Calculated properties

NiPtTe10 (space group C2/m) (-2% biaxial strain in the (001) plane) was studied in SevenNet-l3i5 (machine-learned potential), where its V/N equals 29.1 Å³/atom.